{"compound": "Mn2FeAl3", "space_group": "P4/mmm", "system": "+6.75% shear strain between [001] and [110]", "method": "PBEsol+DMFT", "highest long-lived on-site d-electron moment in the paramagnetic (PM) phase [μ_B]": 2.139, "largest equal-time local magnetic moment of any d shell [μ_B]": 2.670}
{"compound": "YTiSi", "space_group": "P4/nmm", "method": "r2SCAN", "volume per atom [Å³/atom]": 20.6}
{"compound": "Li3TaO4", "space_group": "C2/m", "system": "-2% biaxial strain in the (001) plane", "method": "PET-MAD-S 1.6 (machine-learned potential)", "strain energy [meV per atom]": 5.486, "average of the two in-plane principal stresses (tension taken as positive) [GPa]": -4.926}
{"compound": "CaMgIn2", "space_group": "Fm-3m", "method": "r2SCAN", "unit cell dimension a [Å]": 7.391, "theoretical density [g/cm³]": 4.838, "avg. NN distance r_NN [Å]": 3.200}
{"compound": "Sr2CaIn3Bi6", "space_group": "C2/m", "method": "PET-OMat-S (machine-learned potential)", "lowest optical-branch frequency at the BZ center (negative for an imaginary mode) [cm^-1]": 17.77}
{"compound": "YAg", "space_group": "Pm-3m", "method": "r2SCAN", "electronic density of states near the Fermi level (within about 0.4 eV) [states/eV per atom]": 0.654}
{"compound": "ZnSiN2", "space_group": "R3m", "system": "at a pressure of 3 GPa", "method": "r2SCAN", "average κ_L at 300 K [W m-1 K-1]": 63.32, "lattice thermal conductivity perpendicular to the c axis at 300 K [W m-1 K-1]": 71.18, "κ_L along the c axis at 300 K [W m-1 K-1]": 47.60, "average κ_L at 300 K (isotopically pure) [W m-1 K-1]": 74.09}
{"compound": "HfSn2S3Se3", "space_group": "R3", "method": "MACE-MPA-0+D3(BJ) (machine-learned potential)", "K_0 [GPa]": 31}